Computed values

## InPbAl4 (space group P2/m, #10)
MACE-MPA-0 (machine-learned potential) results
ΔH_mix relative to InAl2 (P-3m1) and PbAl2 (P-3m1): 7.080 meV per atom